Calculated properties

hydrogenated amorphous carbon (a-C:H) with 36% H (modelled as C96H54), one CH4 molecule, at one cell's bottleneck, centred 1.8 Å from the nearest atom of the undisturbed glass, closest contact H to H 1.66 Å by transition-state theory on r²SCAN+rVV10 (remark: not checked against measurements; the glass is a bond-switching model; a lower path may be missing; uncertain by an order of magnitude or more; a real film may be far more permeable) -> log10 permeability coefficient (mol m⁻¹ s⁻¹ Pa⁻¹) for that cell at 25 °C, dilute gas -48.6, log10 permeability coefficient (mol m⁻¹ s⁻¹ Pa⁻¹) for that cell at 200 °C, dilute gas -36.3, log10 permeability coefficient (mol m⁻¹ s⁻¹ Pa⁻¹) for that cell at 400 °C, dilute gas -30.0
amorphous hydrogenated silicon carbonitride (a-SiCN:H) containing 39 at.% hydrogen (Si36N22C28H54 model), one He atom by transition-state theory on PBE0-D3(BJ) on r²SCAN+rVV10 geometries (remark: not checked against measurements; the glass is a bond-switching model; uncertain by an order of magnitude or more; a real film may be far more permeable) -> lg P at 25 °C (permeability P in mol/(m·s·Pa), dilute permeant, median over 5 cells) -14.6, lg P at 200 °C (permeability P in mol/(m·s·Pa), dilute permeant, median over 5 cells) -14.0, lg P at 400 °C (permeability P in mol/(m·s·Pa), dilute permeant, median over 5 cells) -13.6
porous organosilicate glass (SiCOH) with a CH3:Si ratio of 2:3 (Si27C18O45H54 model), one Ne atom by transition-state theory on r²SCAN on r²SCAN+rVV10 geometries (remark: not checked against measurements; the glass is a bond-switching model; may be far too high, as there is hardly a barrier; uncertain by an order of magnitude or more; a real film may be far more permeable; in some cells what the saddle joins is unconfirmed, or a lower path may be missing, or the top is approximate, as no saddle converged) -> lg P at 25 °C (permeability P in mol/(m·s·Pa), dilute permeant, median over 5 cells) -12.0, lg P at 200 °C (permeability P in mol/(m·s·Pa), dilute permeant, median over 5 cells) -12.1, lg P at 400 °C (permeability P in mol/(m·s·Pa), dilute permeant, median over 5 cells) -12.1
amorphous SiBCN containing 8 atomic percent hydrogen (modeled as Si28B24N54C8H10), one HF molecule by transition-state theory on r²SCAN on r²SCAN+rVV10 geometries (remark: not checked against measurements; the glass is a bond-switching model; may hold only below about 10^-2 Pa; for the intact gas, which may also react with the glass; may be too low, as a cell with no path isn't counted; uncertain by an order of magnitude or more; a real film may be far more permeable; in some cells the gas reacts beyond the saddle) -> lg P at 25 °C (permeability P in mol/(m·s·Pa), dilute permeant, median over 3 cells) -16.0
organosilica glass (SiCOH) with Si:CH3 = 3:1 (model composition Si30C10O55H30), one CH4 molecule, at the bottleneck in one periodic cell, closest contact 2.01 Å between H of the gas and H of the glass, opening centred 1.27 Å from the nearest atom of the undisturbed structure by transition-state theory on r²SCAN+rVV10 (remark: not checked against measurements; the glass is a bond-switching model; uncertain by an order of magnitude or more; a real film may be far more permeable) -> log10 permeability coefficient (mol m⁻¹ s⁻¹ Pa⁻¹) for that cell at 25 °C, dilute gas -23.7, log10 permeability coefficient (mol m⁻¹ s⁻¹ Pa⁻¹) for that cell at 200 °C, dilute gas -20.3, log10 permeability coefficient (mol m⁻¹ s⁻¹ Pa⁻¹) for that cell at 400 °C, dilute gas -18.4
amorphous Si28B6P4O75 (BPSG, 3 B : 2 P : 14 Si), one H2 molecule by transition-state theory on r²SCAN+rVV10 (remark: not checked against measurements; the glass is a bond-switching model; uncertain by an order of magnitude or more; a real film may be far more permeable; in some cells one of the path's saddles is unconfirmed, so the barrier may be too low) -> lg P at 25 °C (permeability P in mol/(m·s·Pa), dilute permeant, median over 5 cells) -18.1, lg P at 200 °C (permeability P in mol/(m·s·Pa), dilute permeant, median over 5 cells) -16.1, lg P at 400 °C (permeability P in mol/(m·s·Pa), dilute permeant, median over 5 cells) -15.1, lg P at 900 °C (permeability P in mol/(m·s·Pa), dilute permeant, median over 5 cells) -13.9
SiO2 glass with six Si atoms per OH group (represented by Si36O75H6), one H2O molecule by transition-state theory on r²SCAN+rVV10 (remark: not checked against measurements; the glass is a bond-switching model; may hold only below about 10^1 Pa; uncertain by an order of magnitude or more; a real film may be far more permeable; in some cells a lower path may be missing) -> lg P at 25 °C (permeability P in mol/(m·s·Pa), dilute permeant, median over 5 cells) -18.7
SiO2 in the amorphous state, one H2O molecule by transition-state theory on rev-vdW-DF2 on r²SCAN+rVV10 geometries (remark: the same calculation in r2SCAN+rVV10 missed its lab check on average over such films; a learned potential made the glass; uncertain by an order of magnitude or more; a real film may be far more permeable; in some cells what the saddle joins is unconfirmed, or the barrier is only a lower bound for its path, or the gas only turns or shifts at the saddle, or one of the path's saddles is unconfirmed, so the barrier may be too low, or the top is approximate, as no saddle converged, or a lower path may be missing) -> lg P at 200 °C (permeability P in mol/(m·s·Pa), dilute permeant, median over 5 cells) -18.6, lg P at 400 °C (permeability P in mol/(m·s·Pa), dilute permeant, median over 5 cells) -17.5, lg P at 900 °C (permeability P in mol/(m·s·Pa), dilute permeant, median over 5 cells) -16.3
amorphous SiOCN containing 11 atomic percent hydrogen (modeled as Si40O40N18C10H14), one NO molecule, in one cell's bottleneck window, ringed by 7 Si, 2 N and 5 O, centered 1.8 Å from the nearest glass atom before guest insertion, minimum guest–host separation 2.40 Å (N–O) by transition-state theory on r²SCAN+rVV10 (remark: not checked against measurements; the glass is a bond-switching model; the search can miss sites where the gas takes an electron or reacts; may hold only below about 10^5 Pa; uncertain by an order of magnitude or more; a real film may be far more permeable) -> log10 permeability coefficient (mol m⁻¹ s⁻¹ Pa⁻¹) for that cell at 25 °C, dilute gas -43.3
H-free amorphous silicon oxycarbide with 9 at.% C (Si42C10O64 model), one Kr atom by transition-state theory on r²SCAN on r²SCAN+rVV10 geometries (remark: not checked against measurements; the glass is a bond-switching model; uncertain by an order of magnitude or more; a real film may be far more permeable) -> lg P at 200 °C (permeability P in mol/(m·s·Pa), dilute permeant, median over 5 cells) -31.9, lg P at 400 °C (permeability P in mol/(m·s·Pa), dilute permeant, median over 5 cells) -26.7, lg P at 900 °C (permeability P in mol/(m·s·Pa), dilute permeant, median over 5 cells) -21.3
OSG network (SiCOH) of composition Si32C16O48H32 whose bridging units are 25% CH2, one CH4 molecule, site: one cell's bottleneck, ring: 10 Si, 3 C, 7 O, center to nearest atom of undisturbed glass: 1.65 Å, shortest contact: H–H 1.86 Å by transition-state theory on r²SCAN+rVV10 (remark: not checked against measurements; the glass is a bond-switching model; uncertain by an order of magnitude or more; a real film may be far more permeable) -> log10 permeability coefficient (mol m⁻¹ s⁻¹ Pa⁻¹) for that cell at 25 °C, dilute gas -39.0, log10 permeability coefficient (mol m⁻¹ s⁻¹ Pa⁻¹) for that cell at 200 °C, dilute gas -30.2, log10 permeability coefficient (mol m⁻¹ s⁻¹ Pa⁻¹) for that cell at 400 °C, dilute gas -25.6
Al2O3 in the amorphous state, one Ne atom, at the migration bottleneck of one glass model, inside a ring with 6 Al and 6 O members, centred 0.68 Å from the nearest atom before gas insertion, tightest contact 2.17 Å from guest Ne to host O by transition-state theory on r²SCAN+rVV10 (remark: not checked against measurements; a learned potential made the glass; bonds of the glass change; uncertain by an order of magnitude or more; a real film may be far more permeable) -> log10 permeability coefficient (mol m⁻¹ s⁻¹ Pa⁻¹) for that cell at 25 °C, dilute gas -72.7, log10 permeability coefficient (mol m⁻¹ s⁻¹ Pa⁻¹) for that cell at 200 °C, dilute gas -51.0, log10 permeability coefficient (mol m⁻¹ s⁻¹ Pa⁻¹) for that cell at 400 °C, dilute gas -40.0
amorphous HfO2, one Ne atom, at one cell's bottleneck, centred 1.31 Å from the nearest atom of the undisturbed glass, closest contact Ne to O 2.22 Å by transition-state theory on r²SCAN+rVV10 (remark: not checked against measurements; a learned potential made the glass; bonds of the glass change; the gas only turns or shifts at the saddle; a lower path may be missing; uncertain by an order of magnitude or more; a real film may be far more permeable) -> log10 permeability coefficient (mol m⁻¹ s⁻¹ Pa⁻¹) for that cell at 25 °C, dilute gas -63.9, log10 permeability coefficient (mol m⁻¹ s⁻¹ Pa⁻¹) for that cell at 200 °C, dilute gas -45.4, log10 permeability coefficient (mol m⁻¹ s⁻¹ Pa⁻¹) for that cell at 400 °C, dilute gas -36.0
amorphous silicon oxyfluoride (SiOF) whose F atomic fraction is 7% (represented by Si36F8O68), one Cl2 molecule by transition-state theory on r²SCAN on r²SCAN+rVV10 geometries (remark: not checked against measurements; the glass is a bond-switching model; may hold only below about 10^4 Pa; uncertain by an order of magnitude or more; a real film may be far more permeable) -> lg P at 25 °C (permeability P in mol/(m·s·Pa), dilute permeant, median over 5 cells) -40.4
phosphosilicate glass (PSG) with P:Si = 1:8 (Si32P4O74 model), one NO molecule by transition-state theory on PBE0-D3(BJ) on r²SCAN+rVV10 geometries (remark: not checked against measurements; the glass is a bond-switching model; the search can miss sites where the gas takes an electron or reacts; uncertain by an order of magnitude or more; a real film may be far more permeable) -> lg P at 25 °C (permeability P in mol/(m·s·Pa), dilute permeant, median over 5 cells) -28.4, lg P at 200 °C (permeability P in mol/(m·s·Pa), dilute permeant, median over 5 cells) -23.8, lg P at 400 °C (permeability P in mol/(m·s·Pa), dilute permeant, median over 5 cells) -21.3, lg P at 900 °C (permeability P in mol/(m·s·Pa), dilute permeant, median over 5 cells) -18.8
Si4O5N2 in the amorphous state, one NH3 molecule, one amorphous cell, at the diffusion path's bottleneck, nearest atom 2.31 Å from its center in the gas-free matrix, minimum penetrant–matrix distance H–O 1.96 Å by transition-state theory on r²SCAN+rVV10 (remark: not checked against measurements; a learned potential made the glass; one of the path's saddles is unconfirmed, so the barrier may be too low; uncertain by an order of magnitude or more; a real film may be far more permeable) -> log10 permeability coefficient (mol m⁻¹ s⁻¹ Pa⁻¹) for that cell at 200 °C, dilute gas -19.2, log10 permeability coefficient (mol m⁻¹ s⁻¹ Pa⁻¹) for that cell at 400 °C, dilute gas -18.0, log10 permeability coefficient (mol m⁻¹ s⁻¹ Pa⁻¹) for that cell at 900 °C, dilute gas -16.6
Si2N2O in the amorphous state, one N2 molecule by transition-state theory on r²SCAN+rVV10 (remark: not checked against measurements; a learned potential made the glass; for the intact gas, which may also react with the glass; uncertain by an order of magnitude or more; a real film may be far more permeable) -> lg P at 25 °C (permeability P in mol/(m·s·Pa), dilute permeant, median over 5 cells) -90.7, lg P at 200 °C (permeability P in mol/(m·s·Pa), dilute permeant, median over 5 cells) -62.9, lg P at 400 °C (permeability P in mol/(m·s·Pa), dilute permeant, median over 5 cells) -48.7, lg P at 900 °C (permeability P in mol/(m·s·Pa), dilute permeant, median over 5 cells) -34.3
amorphous SiC:H dielectric whose H atomic fraction is 42% (represented by Si40C44H60), one CO molecule, one amorphous cell, at the diffusion path's bottleneck, nearest atom 1.62 Å from its center in the gas-free matrix, minimum penetrant–matrix distance O–H 2.02 Å by transition-state theory on r²SCAN+rVV10 (remark: not checked against measurements; the glass is a bond-switching model; for the intact gas, which may also react with the glass; uncertain by an order of magnitude or more; a real film may be far more permeable) -> log10 permeability coefficient (mol m⁻¹ s⁻¹ Pa⁻¹) for that cell at 25 °C, dilute gas -33.0, log10 permeability coefficient (mol m⁻¹ s⁻¹ Pa⁻¹) for that cell at 200 °C, dilute gas -26.6, log10 permeability coefficient (mol m⁻¹ s⁻¹ Pa⁻¹) for that cell at 400 °C, dilute gas -23.3
hydrogenated amorphous silicon carbonitride (SiCN:H) with 21% H (modelled as Si46N32C26H28), one Kr atom, at one cell's bottleneck, in a ring of 9 Si, 4 C and 5 N atoms, centred 1.28 Å from the nearest atom of the undisturbed glass, closest contact Kr to H 2.17 Å by transition-state theory on r²SCAN+rVV10 (remark: not checked against measurements; the glass is a bond-switching model; uncertain by an order of magnitude or more; a real film may be far more permeable) -> log10 permeability coefficient (mol m⁻¹ s⁻¹ Pa⁻¹) for that cell at 25 °C, dilute gas -73.6, log10 permeability coefficient (mol m⁻¹ s⁻¹ Pa⁻¹) for that cell at 200 °C, dilute gas -51.7, log10 permeability coefficient (mol m⁻¹ s⁻¹ Pa⁻¹) for that cell at 400 °C, dilute gas -40.7